1. perovskite PbTiO3, (110) film at 0% biaxial strain, space group P1: r2SCAN+rVV10 (remark: not checked against measurements) effective coordination number of Ti 4.9, largest displacement of Ti from its ideal site 0.30 Å, largest displacement of O from its ideal site 0.02 Å